{"formula": "trigonal TiMo3Se2Te6", "sg": "P3m1", "case": "substitutional S impurity at the Te site (STe) (site 1 of 6), 1 of 18 replaced", "xc": "HSE06", "density of states within about 0.4 eV of the Fermi level [states/eV per atom]": 0.136}